| Compound | Space group | Method | Result |
|---|---|---|---|
| Cu₂InO₄ | I4₁/a, #88 | r²SCAN | energy separation to the next valence band of the same spin 0.96 eV |
| BaMn₂Bi₂ | I4/mmm, #139 | r²SCAN+rVV10 | energy separation to the next valence band of the same spin 0.22 eV |
| LuCrO2 | P2/c | r²SCAN+U | energy separation to the next valence band of the same spin 0.40 eV |
| copper chromium disulfide (CuCrS₂) | P3m1, #156 | r²SCAN | energy separation to the next valence band of the same spin 0.00 eV |
| double perovskite Sr₂LuRuO₆ | - | r²SCAN | energy separation to the next valence band of the same spin 0.12 eV |
| Cs3NpBr6 | P21/c | r²SCAN+rVV10 | energy separation to the next valence band of the same spin 0.00 eV; splitting between the highest spin-up and highest spin-down valence states 2.22 eV |
| Li4Ce3YSe8 | R-3m | r²SCAN | energy separation to the next valence band of the same spin 0.00 eV; splitting between the highest spin-up and highest spin-down valence states 1.36 eV |
| Ce2Zr2O7 | Fd-3m | r²SCAN+U | energy separation to the next valence band of the same spin 0.00 eV; splitting between the highest spin-up and highest spin-down valence states 2.61 eV |
| K₂TcI₄Cl₂ | C2/m, #12 | r²SCAN+rVV10 | energy separation to the next valence band of the same spin 0.31 eV |
| BiMnVO₅ | P-1, #2 | r²SCAN+U | energy separation to the next valence band of the same spin 0.20 eV |
| KPuI₆ | R-3, #148 | r²SCAN+rVV10 | energy separation to the next valence band of the same spin 0.00 eV |
| Ba₂InTiS₅ | Cmc2₁, #36 | r²SCAN+rVV10 | energy separation to the next valence band of the same spin 1.42 eV |
| CsAgFe₂I₈ | P-3, #147 | r²SCAN+U+rVV10 | energy separation to the next valence band of the same spin 0.02 eV |
| AgRuTeO₆ | P-31c, #163 | r²SCAN | energy separation to the next valence band of the same spin 0.01 eV |
| YAl₆Si₁₈O₂N₃₀ | P1, #1 | r²SCAN | energy separation to the next valence band of the same spin 0.02 eV |
| C2H14F2Fe2N2O10S2 | P-1 | r²SCAN+U+rVV10 | energy separation to the next valence band of the same spin 1.33 eV; splitting between the highest spin-up and highest spin-down valence states 0.03 eV |
| YMO (YMnO₃) | P2₁/m, #11 | r²SCAN+U | energy separation to the next valence band of the same spin 0.04 eV |
| Cs3NbF6 | P-1 | r²SCAN | energy separation to the next valence band of the same spin 0.00 eV |
| Sr2Fe2O5 | Fmmm | r²SCAN+U | energy separation to the next valence band of the same spin 0.00 eV |
| Sr₇Mn₄O₁₂ | P2₁/c, #14 | r²SCAN+U | energy separation to the next valence band of the same spin 0.29 eV |
| TlCuPdCl6 | C2 | r²SCAN+rVV10 | energy separation to the next valence band of the same spin 0.32 eV |
| Cs₂NbCl₅F | I4mm, #107 | r²SCAN+rVV10 | energy separation to the next valence band of the same spin 2.34 eV |
| NaGeWO₅ | C2/c, #15 | r²SCAN+U | energy separation to the next valence band of the same spin 0.00 eV |
| Sr₂ZnMnO₂S₂ | P3m1, #156 | r²SCAN | energy separation to the next valence band of the same spin 0.11 eV |
| Tl₂SrUS₄ | P2/m, #10 | r²SCAN+rVV10 | energy separation to the next valence band of the same spin 0.34 eV |
| RbCrP2Se4S3 | C2 | r²SCAN+rVV10 | energy separation to the next valence band of the same spin 0.00 eV |
| ScCm2TaO7 | Imma | r²SCAN | energy separation to the next valence band of the same spin 0.23 eV |
| Cs₂UI₅Cl | I4mm, #107 | r²SCAN+U | energy separation to the next valence band of the same spin 0.00 eV |
| LiAg₂UCl₈ | P2/m, #10 | r²SCAN+rVV10 | energy separation to the next valence band of the same spin 0.00 eV |
| Ba₃CrTi₂O₉ | C2/m, #12 | r²SCAN+U | energy separation to the next valence band of the same spin 0.00 eV |
| PbMoP₂O₈ | C2/c, #15 | r²SCAN+U | energy separation to the next valence band of the same spin 0.00 eV |
| C₈H₁₂N₆NiO₆ | P2₁/c, #14 | r²SCAN+rVV10 | energy separation to the next valence band of the same spin 0.20 eV |